SnSe3 (P21/m) by r²SCAN+rVV10, quasi-harmonic to first order -> isochoric temperature derivative of pressure at 300 K from r2SCAN 1.45 MPa/K, Grüneisen γ (300 K, r²SCAN) 0.98, direction-averaged linear expansion coefficient α_L(300 K) computed with the r2SCAN functional 22.5 ppm/°C